Computed values

acid hydrolysis of the Si–C bond in Si(OH)3-CH2SiH3 (a cluster model of SiC or SiCO) by H3O⁺ in aqueous solution, microsolvated by 3 additional H2O, c(etchant) = 1 mol/L, dissociative path
functional: LC-ωPBE-D3(BJ)/SMD//B3LYP-D4
remark: this method missed its lab check; the change with temperature is unreliable; probably too high, as the hydronium must stay beside the bond
common logarithm of the transition-state theory (TST) rate per bond per second in 1 molar etchant at 80 °C: -13.3
common logarithm of the transition-state theory (TST) rate per bond per second in 1 molar etchant at 160 °C: -10.4

the aqueous cleavage of the Si-Ge bond of SiH(OH)2-GeH3 (a cluster model of SiGe) by OH⁻, 3 further explicit waters, etchant at 1 mol/L, associative path
functional: r2SCAN-D4/SMD//B3LYP-D4
remark: this method missed its lab check; the change with temperature is unreliable; ωB97M-V's barriers for Ge and SiGe are far above those from measured etch rates
common logarithm of the transition-state theory (TST) rate per bond per second in 1 molar etchant at 80 °C: 5.7

aqueous cleavage of the Si-Si bond of Si(OSiH3)3-SiH3 (a cluster model of silicon under its native oxide) by HF, with 3 extra explicit water molecules and 1 M etchant, via an associative route
functional: LC-ωPBE-D3(BJ)/SMD//B3LYP-D4
remark: this method missed its lab check; the change with temperature is unreliable
common logarithm of the transition-state theory (TST) rate per bond per second in 1 molar etchant at 80 °C: -5.8

hydrolysis of SiF3–OSiH3 (a cluster mimicking SiO2) at the Si–O bond promoted by H3PO4(aq), with 3 extra explicit water molecules and 1 M etchant, via an associative route
functional: DLPNO-CCSD(T)/CBS//B3LYP-D4 plus ωB97M-V/SMD solvation
remark: this method missed its lab check; the change with temperature is unreliable
common logarithm of the transition-state theory (TST) rate per bond per second in 1 molar etchant at 80 °C: 2.6
common logarithm of the transition-state theory (TST) rate per bond per second in 1 molar etchant at 160 °C: 2.6

aqueous cleavage of the As-O bond of As(OH)2-OAs(OH)2 (a cluster model of the native oxide of a III-V compound of As) by acid hydrolysis with H3O⁺, with 3 extra explicit water molecules and 1 M etchant, via an associative route
functional: PBE0-D3(BJ)/SMD//B3LYP-D4
remark: this method missed its lab check; the change with temperature is unreliable; probably too high, as the hydronium must stay beside the bond
common logarithm of the transition-state theory (TST) rate per bond per second in 1 molar etchant at 80 °C: 2.6
common logarithm of the transition-state theory (TST) rate per bond per second in 1 molar etchant at 160 °C: 2.9

OH⁻-induced splitting of the B–O bond in the borosilicate glass model BF2-OSi(OH)3 under aqueous conditions, with 3 extra explicit water molecules and 1 M etchant, via an associative route
functional: DLPNO-CCSD(T)/CBS//B3LYP-D4 plus ωB97M-V/SMD solvation
remark: this method missed its lab check; the change with temperature is unreliable; rough, as its top isn't a saddle
common logarithm of the transition-state theory (TST) rate per bond per second in 1 molar etchant at 80 °C: -0.9

the aqueous cleavage of the Si-O bond of SiF3-OPO(OH)2 (a cluster model of phosphosilicate glass) by OH⁻, 3 further explicit waters, etchant at 1 mol/L, associative path
functional: PBE0-D3(BJ)/SMD//B3LYP-D4
remark: this method missed its lab check; the change with temperature is unreliable
common logarithm of the transition-state theory (TST) rate per bond per second in 1 molar etchant at 80 °C: 9.0

hydrolysis of Si(OSiH3)F2–OSiH3 (a cluster mimicking SiO2) at the Si–O bond promoted by NH3(aq), with 3 extra explicit water molecules and 1 M etchant, via an associative route
functional: r2SCAN-D4/SMD//B3LYP-D4
remark: this method missed its lab check; the change with temperature is unreliable
common logarithm of the transition-state theory (TST) rate per bond per second in 1 molar etchant at 80 °C: 5.1